Calculated properties

Ca₇Ge₃N₂ (space group I4/mmm) by r²SCAN -> net magnetic moment 0.00 μB/atom
Pt₇Mn (space group Fm-3m), (111) facet by r²SCAN -> surface energy 1.68 J/m2
Cr₂Ta₂C₃ (space group C2/m), (31-1) facet by r²SCAN -> surface energy 1.95 J/m2
inverse perovskite AlSc₃C by r²SCAN -> shear modulus 90 GPa, Young's modulus 211 GPa
CaLiN (space group Pnma) by diffusion Monte Carlo on cohesion (with LDA's fixed nodes, against r2SCAN) -> correction by diffusion Monte Carlo to the cohesive energy -0.13 eV per atom
MgGeP₂ (magnesium germanium phosphide) (space group I-42d) by the RPA on a second structure type (on r2SCAN's orbitals) -> relative energy of the α-NaFeO2-type form by the RPA 311 meV per atom, absolute RPA energy difference from the α-NaFeO2-type form 311 meV per atom
HgMg₂Te₃ (space group Cc) by r2SCAN+rVV10 -> net magnetic moment 0.00 μB/atom
Cu2Al2Se3S (space group C2) by r2SCANh -> formation energy -0.86 eV/atom